First-principles data

- FePtCu2 [I-4m2], Pd substituting for Pt, 1 in 8: r2SCAN ΔE_sub 0.46 eV
- PtSSe [R-3m, no. 166], vanadium at the platinum position, substitution level 1/8: PET-OMat-S (machine-learned potential) (remark: doubtful: it includes the strain energy of another functional's geometry) ΔE_sub -0.48 eV
- orthorhombic perovskite HfSrO₃ [Pnma, no. 62], Y_Sr, substitution level 1/8: r2SCAN ΔE_sub 1.48 eV
- A15 IrTi₃, Zr_Ir, substitution level 1/8: HSE06 ΔE_sub 3.62 eV
- TlSr₂SbO₆ [R-3, no. 148], Pb_Tl, substitution level 1/4: r2SCAN+rVV10 ΔE_sub -0.25 eV
- GaIn₅As₅Sb [Cm, no. 8], Te_As (site 1 of 5), substitution level 1/15: rev-vdW-DF2 (remark: doubtful: it includes the strain energy of another functional's geometry) ΔE_sub 0.06 eV
- stannite CdCu₂GeSe₄ [I-42m, no. 121], Hg_Cd, substitution level 1/5: HSE06 (remark: doubtful: it includes the strain energy of another functional's geometry) ΔE_sub 0.86 eV
- HfMnAs₂ [P-3m1, no. 164], Si_As (next to 3 Hf and 3 Mn), substitution level 1/16: r2SCAN ΔE_sub 1.16 eV
- CdBeGe₂As₄ [I-4, no. 82], Bi_Cd, substitution level 1/5: HSE06 (remark: doubtful: it includes the strain energy of another functional's geometry) ΔE_sub 2.64 eV
- Ni₇Sc₃P₄ [C2/m, no. 12], Cu_Ni (site 2 of 4), substitution level 1/14: r2SCAN ΔE_sub 0.51 eV
- NbO [Pm-3m, no. 221], Cu_Nb, substitution level 1/12: PBEsol ΔE_sub 2.65 eV
- Ni3In [P63/mmc], Sb substituting for In, 1 in 6: HSE06 (remark: doubtful: it includes the strain energy of another functional's geometry) ΔE_sub -0.54 eV
- Ca2Ni4ZnP3 [C222], S substituting for P (5-fold site), 1 in 9: HSE06 (remark: doubtful: it includes the strain energy of another functional's geometry) ΔE_sub -0.20 eV
- TaW6Mo [Cmmm], Pb substituting for Mo, 1 in 4: PBEsol ΔE_sub 3.44 eV
- Nb₆CP₂ [C2/m, no. 12], Ta_Nb (14-fold site), substitution level 1/18: HSE06 (remark: doubtful: it includes the strain energy of another functional's geometry) ΔE_sub 0.05 eV
- A15 Nb₃Si, Pt_Si, substitution level 1/8: HSE06 ΔE_sub -0.37 eV